Calculated properties

RPBE gives the Pd-doped (11$\bar{2}$1)[1$\bar{1}$00] symmetric tilt GB in hcp Ru (1 solute atom per 0.84 nm²) (remark: only its sign in r2SCAN was checked against measurements) a Rice-Wang change in work of separation per solute atom, solute at its most stable site on either fracture surface (negative if embrittling) of -1.15 eV.
RPBE predicts that Sn substituting for Al at the Σ5 (310)[001] symmetric tilt grain boundary in IrAl with the CsCl structure (1 solute atom per 0.85 nm²) (remark: not checked against measurements) has a Rice-Wang change in work of separation per solute atom, solute at its most stable site on either fracture surface (negative if embrittling) of -1.27 eV.
DFT (r2SCAN) predicts that Ti substituting for Al at the coincidence interface of RuAl(110) with Si-terminated 3C-SiC(111) (one solute atom per 1.64 nm², matched at 13:20 surface cells, rotated by 16.1°, SiC strained by 0.8% and -1.3%) (remark: this method missed its lab check; an idealized interface, with no sites tried inside the SiC; the host has moments that may be an artifact) has a free-surface minus interface segregation energy per solute atom (Rice-Wang, negative = embrittling), with the solute on the RuAl fracture surface of -0.01 eV and a ΔW$_{sep}$ (solute on the RuAl fracture surface) of 0.00 J/m².
DFT (PBEsol) predicts that Co solute atom at the Σ3 (112) symmetric tilt grain boundary about [1$\bar{1}$0] in fcc Ir (1 solute atom per 0.72 nm²) (remark: only its sign in r2SCAN was checked against measurements) has a Rice-Wang change in work of separation per solute atom, solute at its most stable site on either fracture surface (negative if embrittling) of 0.02 eV.
DFT (PBEsol) predicts that interstitial C at the metastable form of the Σ5 (310)[001] symmetric tilt grain boundary in θ-CuAl2 (one solute atom per 0.91 nm²) (remark: not checked against measurements; a lower structure may exist; on the faces it's nearly two separate defects; the fracture surfaces are metastable) has a Rice-Wang change in work of separation per solute atom, solute at its most stable site on either fracture surface (negative if embrittling) of -0.23 eV.
DFT (r2SCAN) predicts that Cl_Si at the coincidence-site-lattice interface between Si-terminated NiSi$_2$(111) and N-terminated TiN(111) (1 solute per 0.88 nm², 7:12 surface unit cell match, twist angle 10.9°, TiN strain -2.8% and -2.8%) (remark: this method missed its lab check; an idealized interface, with no sites tried inside the TiN; the fracture surfaces are metastable; a lower, rearranged form isn't counted; the conductor would break within itself first) has a free-surface minus interface segregation energy per solute atom (Rice-Wang, negative = embrittling), with the solute on the NiSi$_2$ fracture surface of -3.43 eV and a ΔW$_{sep}$ (solute on the NiSi$_2$ fracture surface) of -0.63 J/m².
DFT (PBEsol) predicts that interfacial Zr in the Rh(111)/Si$_3$N$_4$(0001) coincidence interface (beta polymorph of Si$_3$N$_4$) (1 solute per 1.56 nm², 25:3 surface unit cell match, twist angle 30°, Si$_3$N$_4$ strain 2% and 2%) (remark: the same calculation in r2SCAN missed its lab check; an idealized interface, with no sites tried inside the Si3N4; the fracture surfaces are metastable) has a Rice-Wang change in work of separation per solute atom, solute on the Rh fracture surface (negative if embrittling) of 0.86 eV.
DFT (r2SCAN) gives N interstitial segregant at the (114)[1$\bar{1}$0] symmetrical tilt grain boundary in C11b-type WSi$_2$ (1 solute atom per 0.82 nm²) (remark: not checked against measurements) a ΔW$_{sep}$ per solute atom (Rice-Wang), as-cleaved solute site, negative for embrittlement of -1.63 eV, a change in work of separation per unit area (solute left in its as-cleaved position) of -0.32 J/m² and a free-surface segregation energy from an interstitial site in bulk WSi$_2$ (negative if bound), solute left where the cleavage finds it of -4.19 eV.
RPBE predicts that C segregated to the coincidence interface between Ru(0001) and TiN(001) (1 solute per 1.01 nm², 16:11 surface unit cell match, twist angle 4.3°, TiN strain 3.1% and -0.2%) (remark: the same calculation in r2SCAN missed its lab check; an idealized interface, with no sites tried inside the TiN) has a free-surface minus interface segregation energy per solute atom (Rice-Wang, negative = embrittling), with the solute on the TiN fracture surface of 1.61 eV.
RPBE gives Ta solute atom at the Σ3 (111) symmetric tilt grain boundary about [1$\bar{1}$0] in fcc Rh (1 solute atom per 0.75 nm²) (remark: only its sign in r2SCAN was checked against measurements) a Rice-Wang change in work of separation per solute atom, solute at its most stable site on either fracture surface (negative if embrittling) of -0.31 eV.
DFT (PBEsol) gives Ni substituting for Mo at the coincidence interface of tetragonal MoSi2(110) with Ti-terminated TiN(111) (one solute atom per 0.71 nm², matched at 4:9 surface cells, rotated by 0.1°, TiN strained by 0.9% and 0.6%) (remark: the same calculation in r2SCAN missed its lab check; an idealized interface, with no sites tried inside the TiN; the conductor would break within itself first) a free-surface minus interface segregation energy per solute atom (Rice-Wang, negative = embrittling), with the solute on the TiN fracture surface of 1.91 eV.
DFT (r2SCAN) predicts that H at the coincidence interface of Ir(111) with β-Si3N4(0001) (one solute atom per 1.60 nm², matched at 25:3 surface cells, rotated by 30°, Si3N4 strained by 3.2% and 3.2%) (remark: this method missed its lab check; an idealized interface, with no sites tried inside the Si3N4; the fracture surfaces are metastable; includes a transfer of charge that parted faces wouldn't have) has a free-surface minus interface segregation energy per solute atom (Rice-Wang, negative = embrittling), with the solute on the Si$_3$N$_4$ fracture surface of -0.14 eV and a ΔW$_{sep}$ (solute on the Si$_3$N$_4$ fracture surface) of -0.01 J/m².
DFT (r2SCAN) gives θ-CuAl$_2$(001)/WC-type TaN(0001) coincidence interface with Al and Ta terminations respectively, Ru on an Al site (1 solute per 1.08 nm², 3:15 surface unit cell match, twist angle 15°, TaN strain 0.1% and -3.7%) (remark: this method missed its lab check; an idealized interface, with no sites tried inside the TaN; the host has moments that may be an artifact; the conductor would break within itself first; the fracture surfaces are metastable) a free-surface minus interface segregation energy per solute atom (Rice-Wang, negative = embrittling), with the solute on the CuAl$_2$ fracture surface of -0.97 eV and a ΔW$_{sep}$ (solute on the CuAl$_2$ fracture surface) of -0.14 J/m².
DFT (PBEsol) gives Pt at the coincidence interface of Cu(111) with Ta-terminated WC-type TaN(0001) (one solute atom per 0.66 nm², matched at 4:3 surface cells, rotated by 30°, TaN strained by -0.6% and -0.6%) (remark: the same calculation in r2SCAN missed its lab check; an idealized interface, with no sites tried inside the TaN; the conductor would break within itself first) a Rice-Wang change in work of separation per solute atom, solute on the Cu fracture surface (negative if embrittling) of 0.31 eV.
RPBE gives Zr impurity at a Σ19 [1$\bar{1}$0](331) symmetric tilt GB in fcc Cu (1 solute atom per 1.11 nm²) (remark: only its sign in r2SCAN was checked against measurements) a Rice-Wang change in work of separation per solute atom, solute at its most stable site on either fracture surface (negative if embrittling) of 0.10 eV.
RPBE predicts that N at the Σ19 (116)[1-10] symmetric tilt grain boundary in bcc W (one solute atom per 0.62 nm²) (remark: only its sign in r2SCAN was checked against measurements) has a Rice-Wang change in work of separation per solute atom, solute at its most stable site on either fracture surface (negative if embrittling) of -1.09 eV.
DFT (PBEsol) predicts that interfacial Zn in the Cu(111)/Si$_3$N$_4$(0001) coincidence interface (beta polymorph of Si$_3$N$_4$) (1 solute per 0.50 nm², 9:1 surface unit cell match, twist angle 0°, Si$_3$N$_4$ strain -0.3% and -0.3%) (remark: the same calculation in r2SCAN missed its lab check; an idealized interface, with no sites tried inside the Si3N4; the fracture surfaces are metastable; the conductor would break within itself first; holds only for this coverage, as the guest rebuilds the face; includes a transfer of charge that parted faces wouldn't have) has a free-surface minus interface segregation energy per solute atom (Rice-Wang, negative = embrittling), with the solute on the Si$_3$N$_4$ fracture surface of -0.81 eV.
RPBE+D4 predicts that Ni substituting for Si at the coincidence interface of C54 TiSi2(001) with two sheets of graphene (one solute atom per 0.59 nm², matched at 1:4 surface cells, rotated by 0.1°, graphene strained by -2.8% and -3.4%, with a the shortest axis and c the longest) (remark: the same calculation in r2SCAN missed its lab check; an idealized interface, with no sites tried inside the graphene; the fracture surfaces are metastable) has a free-surface minus interface segregation energy per solute atom (Rice-Wang, negative = embrittling), with the solute on the TiSi$_2$ fracture surface of 0.23 eV.
RPBE predicts that Sn at the coincidence boundary between Mo (110) and hexagonal wurtzite AlN (000$\bar{1}$) terminated by N (1 solute per 0.84 nm², 6:5 surface unit cell match, twist angle 19.5°, AlN strain 1.4% and -0.6%) (remark: the same calculation in r2SCAN missed its lab check; an idealized interface, with no sites tried inside the AlN) has a Rice-Wang change in work of separation per solute atom, solute on the Mo fracture surface (negative if embrittling) of -2.05 eV.
DFT (r2SCAN) predicts that the N interstitial at the (211) twin boundary of C11b-type MoSi$_2$ (1 solute atom per 0.85 nm²) (remark: not checked against measurements) has a ΔW$_{sep}$ per solute atom (Rice-Wang), as-cleaved solute site, negative for embrittlement of -1.40 eV, a change in work of separation per unit area (solute left in its as-cleaved position) of -0.26 J/m² and a free-surface segregation energy from an interstitial site in bulk MoSi$_2$ (negative if bound), solute left where the cleavage finds it of -3.77 eV.
DFT (r2SCAN) predicts that In at the Σ11 (113)[1-10] symmetric tilt grain boundary in bcc Mo (one solute atom per 0.99 nm²) (remark: only its sign was checked against measurements) has a ΔW$_{sep}$ per solute atom (Rice-Wang), as-cleaved solute site, negative for embrittlement of -0.87 eV and a change in work of separation per unit area (solute left in its as-cleaved position) of -0.14 J/m².
DFT (r2SCAN) predicts that interfacial Ag in the Mo(110)/Si$_3$N$_4$(0001) coincidence interface (beta polymorph of Si$_3$N$_4$) (1 solute per 1.05 nm², 15:2 surface unit cell match, twist angle 19.5°, Si$_3$N$_4$ strain 3.6% and 1.5%) (remark: this method missed its lab check; an idealized interface, with no sites tried inside the Si3N4; the fracture surfaces are metastable) has a Rice-Wang change in work of separation per solute atom, solute on the Mo fracture surface (negative if embrittling) of -0.58 eV and a W$_{sep}$(segregated) − W$_{sep}$(clean), solute on the Mo free surface of -0.09 J/m².
RPBE predicts that Ta at the metal/ceramic-type coincidence boundary joining Ir(111) to the Si-terminated (111) face of 3C-SiC (1 solute per 0.77 nm², 4:3 surface unit cell match, twist angle 30°, SiC strain 1.9% and 1.9%) (remark: the same calculation in r2SCAN missed its lab check; an idealized interface, with no sites tried inside the SiC; the conductor would break within itself first; includes a transfer of charge that parted faces wouldn't have) has a free-surface minus interface segregation energy per solute atom (Rice-Wang, negative = embrittling), with the solute on the SiC fracture surface of 3.62 eV.
DFT (PBEsol) predicts that interstitial C at the coincidence interface of NiAl(110) with N-terminated wurtzite AlN(000-1) (one solute atom per 0.93 nm², matched at 8:11 surface cells, rotated by 12.4°, AlN strained by 3.7% and -2.7%) (remark: the same calculation in r2SCAN missed its lab check; an idealized interface, with no sites tried inside the AlN; the conductor would break within itself first; includes a transfer of charge that parted faces wouldn't have) has a free-surface minus interface segregation energy per solute atom (Rice-Wang, negative = embrittling), with the solute on the AlN fracture surface of -3.71 eV.
DFT (PBEsol) predicts that chlorine substituting for silicon at the coincidence interface of B20-structure CoSi(001) with ruthenium (0001) (1 solute per 0.96 nm², 5:15 surface unit cell match, twist angle 11.6°, Ru strain 2.5% and -1.4%) (remark: the same calculation in r2SCAN missed its lab check; an idealized interface, with no sites tried inside the Ru; the interface was relaxed in a higher electronic state; the conductor would break within itself first) has a Rice-Wang change in work of separation per solute atom, solute on the Ru fracture surface (negative if embrittling) of -2.87 eV.
DFT (r2SCAN) gives substitutional P_Ti at the coincidence-site interface of C54-structure TiSi$_2$(001) with WC-structured TaN(0001) terminated by Ta (solute density one per 1.38 nm², 7:19 coincidence cell, 4.2° rotation, TaN strained by -1.2% and -1.8%, cell setting with a shortest and c longest) (remark: this method missed its lab check; an idealized interface, with no sites tried inside the TaN; the host has moments that may be an artifact; may depend strongly on the coverage; the conductor would break within itself first) a free-surface minus interface segregation energy per solute atom (Rice-Wang, negative = embrittling), with the solute on the TiSi$_2$ fracture surface of -1.10 eV and a ΔW$_{sep}$ (solute on the TiSi$_2$ fracture surface) of -0.13 J/m².
RPBE predicts that Ta_Ti at the (113) twin boundary in C54 TiSi$_2$ (0.72 nm² of boundary area per solute atom, cell axes in order of increasing length a, b, c) (remark: not checked against measurements; the fracture surfaces are metastable) has a Rice-Wang change in work of separation per solute atom, solute at its most stable site on either fracture surface (negative if embrittling) of -0.08 eV.
DFT (r2SCAN) predicts that Rh-site Co at the coincidence interface of RhAl(110) on O-terminated α-quartz SiO$_2$(0001) (1 solute per 1.25 nm², 10:6 surface unit cell match, twist angle 0°, SiO$_2$ strain 0.9% and -1.1%) (remark: this method missed its lab check; an idealized interface, with no sites tried inside the SiO2; the partner has distorted; the conductor would break within itself first; the fracture surfaces are metastable; the bare oxygen-rich face may have a lower form) has a free-surface minus interface segregation energy per solute atom (Rice-Wang, negative = embrittling), with the solute on the RhAl fracture surface of 0.53 eV and a ΔW$_{sep}$ (solute on the RhAl fracture surface) of 0.07 J/m².
r2SCAN+rVV10 predicts that Ti replacing Cu at the coincidence interface between the Al-terminated (001) face of θ-phase CuAl$_2$ and a graphene bilayer (a single solute atom per 1.08 nm², 3:20 in-plane cell ratio, misoriented by 15°, graphene strained 3.5%/-0.4%) (remark: the same calculation in r2SCAN missed its lab check; an idealized interface, with no sites tried inside the graphene; may depend strongly on the coverage) has a free-surface minus interface segregation energy per solute atom (Rice-Wang, negative = embrittling), with the solute on the CuAl$_2$ fracture surface of -0.13 eV and a ΔW$_{sep}$ (solute on the CuAl$_2$ fracture surface) of -0.02 J/m².
DFT (r2SCAN) gives Cl substituting for Mo at the coincidence interface of tetragonal MoSi2(110) with Ru(0001) (one solute atom per 1.24 nm², matched at 7:19 surface cells, rotated by 4.2°, Ru strained by 1.6% and 1.3%) (remark: this method missed its lab check; an idealized interface, with no sites tried inside the Ru; the conductor would break within itself first) a free-surface minus interface segregation energy per solute atom (Rice-Wang, negative = embrittling), with the solute on the MoSi$_2$ fracture surface of -3.51 eV and a ΔW$_{sep}$ (solute on the MoSi$_2$ fracture surface) of -0.45 J/m².